Computed values

tetragonal ordered Ba0.5Ca0.5TiO3 (space group P4/mmm, no. 123) (+1.2% (110) biaxial strain) was studied in rigid-ion Morse (force field), where its elastic strain energy equals 3.702 meV per atom and its half-trace of the in-plane stress tensor (compression negative) equals 4.020 GPa.

tetragonal ordered NaCl0.75Br0.25 (space group I4/mmm, no. 139) was studied in PBE, where its orientationally averaged effective hole mass (harmonic average) equals 1.784 m_0, its G_Hill equals 13.60 GPa, its E_VRH equals 34.09 GPa, its C11 equals 45.95 GPa and its C12 equals 11.37 GPa.